Calculated properties

Mo(110), with half a layer of O in threefold hollows (2×1), Cl atom (bonded to Ta, and to 2 Mo of the surface; one of 2 alike) of intact adsorbed TaCl5, coverage 0.89 per nm² by r²SCAN+rVV10 (remark: at best metastable, as a reacted form is lower) -> r(Cl-Ta) 2.56 angstrom, distance from Cl to the nearest surface Mo atom 2.70 angstrom, longest Cl–Mo bond length to the surface 2.75 angstrom, vertical position with respect to the top non-H surface atom prior to adsorption 1.3 angstrom
SiO2 (amorphous, 4.1 surface OH per nm²), Cl atom (in Cl2Ta; bonded to Ta) of the adsorbed product of the step O-H* + (O)2TaCl3* → (O)3TaCl2* + HCl (earlier: TaCl5 binds at O-H and loses Cl as HCl, then the grafted group loses Cl as HCl to another O-H), adsorption density 0.69 nm⁻² by r²SCAN+rVV10 (remark: one small patch, and a learned potential made the glass; the surface is metastable, as it has a lower form; the product may have lower forms) -> r(Cl-Ta) 2.26 angstrom, vertical position with respect to the top non-H surface atom prior to adsorption 2.4 angstrom